KAg2F2 (R-3m)
functional: r²SCAN
formation energy per atom: -1.58 eV/atom

CHgNb2 (P6_3/mmc), spin polarization neglected
functional: r²SCAN
formation energy per atom: -0.43 eV/atom